First-principles data

| Crystal | Symmetry | System | Functional | Remark | Result |
|---|---|---|---|---|---|
| surface-hydroxylated m-HfO<sub>2</sub>(-111) (2.3 OH_t and 2.3 OH_br per nm²) | - | C atom (in C10H24N3W; bonded to N and 3 C; C-N 1.50 Å, C-C 1.53 to 1.54 Å) of the adsorbed product of the step O-H* + W(NtBu)2(NMe2)2 → O-W(NtBu)2(NMe2)* + HNMe2, at a coverage of 0.76/nm² | PBEsol ΔSCF on r2SCAN+rVV10 geometries | not checked against measurements; the product may have lower forms | core-level C 1s binding-energy shift (relative to C bonded to N and 3 C in gaseous W(NtBu)2(NMe2)2) -0.45 eV |
| a-In-Zn-O (cation ratio In:Zn = 1:1) | - | O atom (bonded to 3 In and 1 Zn at 1.99 to 2.38 Å), defect-free quenched configuration #7 | LAK on r2SCAN geometries | such values missed their lab check; a learned potential made the glass; the sign means little, as η is near 1 | ¹⁷O quadrupole coupling constant (C_Q) -1.98 MHz |
| amorphous ZrF4 | - | ligand transfer F* + AlCl(CH3)2 → Cl* + AlF(CH3)2, which hands Cl to a top Zr atom (originally bonded to 6 F), 1.39 nm² cell | RPBE//r2SCAN+rVV10 | not checked against measurements; one site of one small amorphous model | energy of the most stable bound configuration located relative to reactants at infinite separation -0.40 eV; energy of the separated products relative to the most strongly bound state found 0.53 eV |
| pristine TiN(100) | - | surface Ti atom (bonded to 5 N and H, and to Si of the adsorbate; 0.1 Å below the adsorbate-free surface's top heavy atom) beside the adsorbed product of the step SiH3(NiPr2) → SiH3* + NiPr2*, at a coverage of 0.86/nm² | PBEsol ΔSCF on r2SCAN+rVV10 geometries | its lab check passed, but had no case like this; its calibration, in a metal, may not carry over; the product may have lower forms | Ti 2p3/2 core-level binding energy relative to E<sub>F</sub> (calibrated against one experimental peak) 454.85 eV |
| polar Pca2₁ Hf<sub>0.5</sub>Zr<sub>0.5</sub>O<sub>2</sub> with anion-site N at 3.12% and charge-compensating O vacancies at 1.56% of the O sites | - | ε = +2% (biaxial), (111) film, Hf<sub>16</sub>Zr<sub>16</sub>O<sub>61</sub>N<sub>2</sub> SQS supercell, uniform P reversal, spacer and polar layers trading places | HSE06 on r2SCAN+rVV10 geometries | not checked against measurements | barrier height for polarization switching 40.7 meV per formula unit |
| amorphous In-Zn oxide (In:Zn = 2:1) | - | Zn atom (bonded to 4 O; 3.75 Å from the defect) at an O vacancy (charge +2; the missing O was bonded to 1 In and 3 Zn; nearest metals Zn at 1.8 Å, Zn at 2.0 Å, In at 2.7 Å, Zn at 2.7 Å and In at 3.3 Å) | HSE06 on r2SCAN geometries | such values missed their lab check; a learned potential made the glass | ⁶⁷Zn quadrupolar coupling constant C_Q -24.6 MHz |
| cubic AlSb (aluminum antimonide) | F-43m, no. 216 | Cd_Al substitutional defect at a 90° Shockley partial with Al core, Burgers vector 1/6⟨112⟩, line along ⟨110⟩, glide plane (111), core structure: glide set, with the double-period reconstruction, one defect per 17.5 Å of line | HSE06 on r2SCAN geometries | the same calculation in r2SCAN missed its lab check in Si; includes the potential of a charged line, which depends on the cell | E<sub>b</sub> to the dislocation (q = -1, E<sub>b</sub> > 0 attractive) 0.08 eV |
| TaN | P-6m2 | interstitial Cl, most stable site, Cl takes a site of N and pushes that atom out, Cl next to 6 Ta and 4 N, host N displaced off the lattice sites, Cl taken from Cl2 gas | PBEsol on rescaled r2SCAN geometries | not checked against measurements; the small cell strains the interstitial, raising its energy | energy of solution ΔE<sub>sol</sub> (ZPE not included) 8.89 eV; energy of solution corrected for zero-point vibrations using r2SCAN frequencies 8.95 eV |
| non-crystalline Ga<sub>2</sub>O<sub>3</sub> | - | O atom (bonded to 3 Ga; 1.94 Å from the defect) at an O vacancy (charge +2; the missing O was bonded to 3 Ga; nearest metals Ga at 1.9 Å, Ga at 2.1 Å, Ga at 2.4 Å, Ga at 3.5 Å and Ga at 3.5 Å) | DFT-r2SCAN | not checked against measurements; a learned potential made the glass; without the cell's charged background, about 0.2 eV higher per unit of positive charge; with the core hole its sign may differ | initial-state O 1s core-level binding energy shift relative to the O average in the defect-free film 0.72 eV; O 1s BE shift (initial state only, same atom, defective minus pristine) 0.68 eV |
| gas-phase abstraction by OH from Sc(N(CH<sub>3</sub>)<sub>2</sub>)3, giving Sc(CH<sub>3</sub>NCH<sub>2</sub>)(N(CH<sub>3</sub>)<sub>2</sub>)2 + H<sub>2</sub>O | - | - | transition-state theory with Eckart tunneling on ωB97M-V//ωB97X-D3(BJ) | not checked against measurements; in ωB97M-V at 300 °C it's limited by collisions, so only an upper bound; overstated, as the saddle lies below the reactants; the pair may be trapped as a complex | common logarithm of the high-pressure limiting rate coefficient in cm³ molecule⁻¹ s⁻¹ at 100 °C -9.3; common logarithm of the high-pressure limiting rate coefficient in cm³ molecule⁻¹ s⁻¹ at 200 °C -9.2; common logarithm of the high-pressure limiting rate coefficient in cm³ molecule⁻¹ s⁻¹ at 300 °C -9.2; common logarithm of the high-pressure limiting rate coefficient in cm³ molecule⁻¹ s⁻¹ at 400 °C -9.1 |
| dissociation of adsorbed Si<sub>2</sub>Cl<sub>6</sub> into 2 SiCl<sub>3</sub>* on the Si-terminated (111) surface of C54-TiSi<sub>2</sub> precovered with 3.7 CH<sub>3</sub>CH(CH<sub>3</sub>)O nm⁻² | - | simulation cell of 1.36 nm² in the surface plane | harmonic transition-state theory on r2SCAN+rVV10//rev-vdW-DF2 | the same calculation in rev-vdW-DF2 missed its lab check on clean surfaces' barriers; the surface itself rearranges; the barrier may be too high, as the path starts above the reactants' lowest state; the layer rearranges into a higher form than its reference, and a lower one may exist; only an estimate, as no saddle converged; may be too fast, as any rise to the separated fragments isn't counted | log10 of the forward rate constant in s⁻¹ at 200 °C -8.8; log10 of the forward rate constant in s⁻¹ at 300 °C -5.1; log10 of the forward rate constant in s⁻¹ at 400 °C -2.4 |
| a-Ga-Zn-O (cation ratio Ga:Zn = 1:5) | - | Zn atom (bonded to 4 O at 1.98 to 2.05 Å), defect-free quenched configuration #7 | r2SCAN with semicore states | such values missed their lab check; a learned potential made the glass | ⁶⁷Zn quadrupolar coupling constant C_Q -18.0 MHz |
| CH<sub>3</sub> on RuAl(100) with Al termination and an Cl precoverage of 5.6 per nm² | - | simulation cell of 1.07 nm² in the surface plane | rev-vdW-DF2 | this method missed its lab check on clean surfaces; the search may have missed a lower arrangement of the layer | binding energy to the surface (negative if bound) -2.13 eV; coverage-induced change in adsorption energy from the clean surface (positive if weaker) 0.23 eV |
| (101)-oriented alpha-cristobalite SiO<sub>2</sub> with 4.9 Q3 Si-OH surface sites per nm² | - | band of the Y-O stretch of OH bonded to Y (one mode per cell) at the reacting site before the step Y-O-H* + HfCl4 → Y-O-HfCl3* + HCl (earlier: YCp3 binds at O-H and loses Cp as CpH, then H2O replaces the grafted group's Cp with OH, releasing CpH (twice)), lateral cell size 1.6 nm² | DFT-PBEsol | not checked against measurements; one OH had gained or lost an atom beforehand, which the equation doesn't show; less sure, as it couples to atoms that were held | surface-normal component of the infrared intensity per cell 110 km/mol |
| amorphous La2Si2O7 | - | reaction Si-O + H2S → Si-SH + H-O of one molecule with one Si-O bond, at one typical bond | r2SCAN+rVV10 | barely checked against measurements; a learned potential made the glass; probably about 0.2 eV too low, to judge by coupled cluster on molecules; the search is unsure in glasses with a metal; many such bonds gave no path; a higher saddle may lie on the way | ΔE‡ (relative to the separated gas molecule and glass) 2.42 eV |
| Si(110) surface with all other sites capped by H | - | band of the Si-H stretch of SiH bonded to three Si (one mode per cell) at the reacting site before the step Cl* + H* → HCl(g) (at two top atoms that face each other across a trough (Ge-Cl and Ge-H)), lateral cell size 1.3 nm² | DFT-PBEsol | not checked against measurements | surface-normal component of the infrared intensity per cell 3.8 km/mol |
| bare Ge(100), with buckled dimers (p(2×2)) | - | Cl atom (bonded to Ta; Cl-Ta 2.33 Å; one of 3 alike) of intact adsorbed TaCl5, coverage 0.78 per nm² | HSE06 ΔSCF on r2SCAN+rVV10 geometries | its lab check passed, but had no case like this; less sure, as electrons probably drifted into a level that the hole pulls down | Cl 2p3/2 core-level binding energy (CLBE, from the surface's pre-adsorption vacuum level, aligned to one measured peak) 203.81 eV |
| β-Si3N4(0001) with 6.0 NH2 and 6.0 NH per nm² | - | reaction N-H* + In(acac)3 → N-In(acac)2* + Hacac (first ligand exchange), 1.50 nm² cell | HSE06-D3(BJ)//r2SCAN+rVV10 | r2SCAN+rVV10 missed its lab check on barriers; a higher saddle may lie on the way; no saddle was found | E<sub>a</sub> (from the adsorbed state) 1.62 eV; effective barrier with desorption included (largest climb from any state to a later one along the reaction path) 1.62 eV |
| cubic Mo<sub>3</sub>Si (molybdenum silicide) | Pm-3n, no. 223 | Ti diffusing by the vacancy mechanism, on the Mo sublattice, in a pair with one Mo vacancy | DFT-r2SCAN | not checked against measurements; activation energies built on it missed their lab check | activation energy for migration in three dimensions 3.24 eV; energy of the highest solute–vacancy exchange transition state above the lowest-energy solute–vacancy pair 3.07 eV |
| MoCo2B4 | Immm | - | DFT-HSE06 | not checked against measurements; this method has a lower state, which isn't used | Sharvin conductance per unit area through the (001) plane 0.378 ×10¹⁵ S/m²; Sharvin conductance per unit area through the (100) plane 0.511 ×10¹⁵ S/m²; Sharvin conductance per unit area through the (010) plane 0.614 ×10¹⁵ S/m²; Sharvin conductance per unit area through the (110) plane 0.587 ×10¹⁵ S/m²; Sharvin conductance per unit area through the (101) plane 0.506 ×10¹⁵ S/m²; Sharvin conductance per unit area through the (011) plane 0.602 ×10¹⁵ S/m² |
| the gas-phase dissociative electron attachment e⁻ + SbMe2(NEtMe) → SbMe(NEtMe)⁻ + CH3 | - | - | PBE0-D3(BJ)//ωB97X-D3(BJ) | not checked against measurements | thermodynamic threshold (T = 0 K) 1.53 eV |
| Al(hfac) adsorbed on Al/Cu-terminated η2-CuAl(001) (axes b < c < a) | - | hfac: hexafluoroacetylacetonate | r2SCAN+rVV10//rev-vdW-DF2 | the same calculation in rev-vdW-DF2 missed its lab check | E<sub>form</sub> (ref. Al(s), H<sub>2</sub>O(g), CH<sub>4</sub>(g), HF(g), H<sub>2</sub>(g)) 7.16 eV |
| cubic intermetallic AuAl<sub>2</sub> | Fm-3m, no. 225 | Sn diffusing by the vacancy mechanism, on the Al sublattice, in a pair with one Al vacancy | optB86b-vdW on r2SCAN geometries | not checked against measurements; activation energies built on it missed their lab check | activation energy for migration in three dimensions 0.92 eV; energy of the highest solute–vacancy exchange transition state above the lowest-energy solute–vacancy pair 0.84 eV |
| a-In-Zn-O (cation ratio In:Zn = 1:3) | - | O atom (bonded to 4 Zn; 3.05 Å from the defect) at an O vacancy (charge 0; the missing O was bonded to 1 In and 3 Zn; nearest metals Zn at 1.5 Å, Zn at 1.5 Å, In at 2.1 Å, Zn at 2.5 Å and Zn at 3.0 Å) | HSE06 on r2SCAN geometries | such values missed their lab check; a learned potential made the glass; it may ionize in a larger cell | ¹⁷O quadrupole coupling constant (C_Q) -2.41 MHz |
| wurtzite-phase Al<sub>0.67</sub>Sc<sub>0.33</sub>N(0001) layer between two palladium (001) contacts held at the same potential | - | 8-cation-layer monodomain film, zigzag-chain ordering of the minority cation, abrupt interfaces, face-centered cubic palladium strained to match | RPBE on r2SCAN+rVV10 geometries | the same calculation in HSE06 missed its lab check; the electrode is strained by up to 6.7%; an electrode reconstructed | electron barrier height for polarization directed away from the interface 1.79 eV; electron barrier Φ<sub>e</sub> at the interface with positive bound polarization charge 1.28 eV; E<sub>F</sub> − E<sub>V</sub> at the interface that the polarisation points away from 0.99 eV; p-type Schottky barrier with polarisation pointing towards the interface 1.51 eV |
| individual aluminum atom adsorbed on the (0001) surface of titanium under an equibiaxial compressive strain of 1.5% | - | - | r2SCAN+rVV10 | this method missed its lab check on metal adatoms | adsorption energy relative to the free atom (negative = bound) -3.814 eV |
| α-PdCl2(110) | - | reaction Pd* + N2H4(g) → Pd(N2H4)* at a top Pd atom (originally bonded to 4 Cl), 1.55 nm² cell | r2SCAN+rVV10 | not checked against measurements | reaction energy of ligand uptake -0.72 eV |
| amorphous In-Ga-Zn oxide (In:Ga:Zn = 1:4:1) | - | Ga atom (bonded to 4 O; 4.00 Å from the defect) at an O vacancy with one H 2.5 Å away (charge +1; as H on metal; the missing O was bonded to 3 Ga; the metals nearest to the vacant site are Ga at 1.8 Å, Ga at 2.2 Å, Ga at 2.3 Å, Zn at 2.8 Å and Ga at 3.1 Å) | DFT-r2SCAN | such values missed their lab check; a learned potential made the glass | ⁷¹Ga C_Q 15.7 MHz; electric field gradient asymmetry parameter 0.57 |
| ZnO(0001) (wurtzite, hydroxylated, 5.6 bridging OH/nm²) | - | surface Zn atom (bonded to 4 O; 1.3 Å below the adsorbate-free surface's top heavy atom; one of 2 alike) beside intact adsorbed SiH2Cl2, at a coverage of 0.92/nm² | PBEsol ΔSCF on r2SCAN+rVV10 geometries | its lab check passed, but had no case like this; the slab has an unscreened polarization field; the slab's own field lowers the top's lines by roughly 0.2 eV against the substrate's; its calibration, in a metal, may not carry over; at best metastable, as a reacted form is lower; a bond of the surface opens | Zn 2p3/2 core-level binding energy (CLBE, from the surface's pre-adsorption vacuum level, aligned to one measured peak) 1024.39 eV |
| diamond (C) | - | Si-H pair (Si<sub>C</sub>–H<sub>i</sub>), total magnetization (μB): 1 for q = 0, 0 for q = -1, metastable minimum for q = 0 | DD-r2SCAN | the pair isn't bound at some charges; such values missed their lab check | luminescence band width at 0 K for capture of an electron by the defect with charge 0 0.40 eV; emission FWHM at 0 K for hole capture in charge state -1 0.44 eV |
| polar orthorhombic (Pca21) Hf0.5Zr0.5O2 with Sc on 3.12% of the cation sites and P on 3.12% of the cation sites | - | stress-free, one quasi-random Hf15Zr15ScPO64 cell, uniform polarization reversal with oxygen crossing the cation planes, through Pbcm | DFT-r2SCAN | not checked against measurements | barrier height for polarization switching 164.8 meV per formula unit; ΔE between final and initial polarization states, E<sub>final</sub> − E<sub>initial</sub>, with dopants kept on their original sites 2.4 meV per formula unit; P<sub>sp</sub> (half the switching charge along c) 75.5 μC/cm² |
| As dangling-bond centre with one As, one Ga and one In neighbour near the interface of Al<sub>2</sub>O<sub>3</sub> and As-terminated In<sub>0.5</sub>Ga<sub>0.5</sub>As(001) | - | 1.4 Å into the In0.5Ga0.5As from interface 2, the lower As-terminated (001) face of In0.5Ga0.5As against Al2O3, total charge 0, reaction: As-H + HCl → As-Cl + H2 | DFT-HSE06 | one path at one site in one model; not checked against measurements | reaction energy at infinite separation of reactants and products 0.42 eV |